- Pmn21 Ag3PS4(100) on F-43m BP(110): r2SCAN+rVV10 work of separation 1.03 J/m², shortest distance across 1.94 Å, interface dipole -0.72 eV